Computed values

| crystal | space group | method | computed band gap [eV] |
|---|---|---|---|
| Zn3Cd2S2Se3 | #44 | r²SCAN+SOC | 1.40 |